Calculated properties

Formula & Space group & Case & Functional & Lowest antisite pair formation energy [eV] \\
\hline
HfTe4 & P4/mcc & elements: metals & r2SCAN+rVV10 & 3.65 \\